Simulation summary

monoclinic ordered Sn0.25Ge0.75(1 0 0) slab (C2), H-terminated 4.2 Å slab
functional: HSE06
computed band-gap energy: 2.3 eV

orthorhombic ZrCuTlSe3 (Cmcm)
functional: HSE06
computed band-gap energy: 1.1 eV

tetragonal NiO (nickel(II) oxide) (P4_2/mmc)
functional: HSE06
remark: doubtful
computed band-gap energy: 2.3 eV
observed: NiO (phase not stated): band gap 4.0 eV (charge-transfer gap)

AgPd2Sb, (110)-oriented slab, roughly 9 angstroms thick, using the ordered phase's crystallographic axes
functional: BLYP
computed band-gap energy: 0.0 eV

monoclinic Ag2ThNa2Se4(0 0 1) slab (C2/m), t_film = 6.9 Å
functional: HISS
computed band-gap energy: 2.3 eV

tetragonal ordered IrIn0.5Ga0.5(1 1 0) slab (P4/mmm), t_film = 10.5 Å
functional: HSE06
computed band-gap energy: 0.0 eV

monoclinic SnZrCa2P2N2 (P2/m)
functional: r2SCAN
computed band-gap energy: 0.0 eV

rhombohedral NbBSe (R-3m), free-standing 2D crystal, thickness of 2 layers
functional: rev-vdW-DF2
computed band-gap energy: 0.0 eV